DFT results

At the PET-OMat-S (machine-learned potential) level, Ni3Cu3Sn2 (space group Pm) shows a K0 of 137 GPa.
According to MACE-MPA-0 (machine-learned potential), the sodium gold telluride NaAuTe (space group P6₃/mmc, hexagonal) (+0.5% axial strain in the [0001] direction) has a lowest q = 0 optical phonon frequency ν_opt (minus sign if imaginary) of 13.85 cm^-1.
At the WC level, NaTaOH₃ (space group P1̄, triclinic) shows a heat of formation of -0.8 eV/atom.
At the PBEsol level, TaWMo4P6 (space group Pmm2) (+1.6% biaxial strain in the (010) plane) shows a DOS within ~0.4 eV of EF of 0.430 states/eV per atom, an E_strain of 8.340 meV per atom and an avg. in-plane stress (+ = tension) of 5.706 GPa.
At the HSE06@PBE level, Li₆NBr₃ (space group Fm3̄m, cubic) (P = 4 GPa) shows a theoretical energy band gap of 3.8 eV.
At the PBEsol level, the aluminum vanadium arsenide Al₃V₂As₃ (space group R32, rhombohedral) (ferromagnetic (101̄0) sheets with alternating magnetization) shows a crystallographic density Dx of 5.577 g/cm3 and a mean nearest-neighbor separation of 2.509 Å.
At the PET-MAD-S 1.6 (machine-learned potential) level, the tin antimonide SnSb₇ (space group R3̄, rhombohedral) shows an average volume per atom of 30 Å³/atom.
At the LAK level, a sheet of BiSbSe₃ (remark: doubtful) shows a CBM depth below vacuum of 4.7 eV.
According to PBEsol, ordered Mg₀.₅Zn₀.₅O (space group Cm, monoclinic) ((001) biaxial strain, ε = -0.75%) has a static k value of 7.
At the PBEsol level, K₂BiSbS₄ (space group C2/m, monoclinic) (same cell size and shape as Tl₂BiSbS₄) shows a mean nearest-neighbor separation of 2.857 Å and an average of the 6 shortest interatomic distances from the K site of 3.121 Å.
At the r2SCAN level, Cu2CN2 (space group I4/mmm) shows a theoretical energy band gap of 0.4 eV.
According to HSE03, In4PAs2Sb (space group Amm2) (remark: doubtful: it includes the strain energy of another functional's geometry) has a relative energy vs. Pmm2 ordering of 9.315 meV per atom.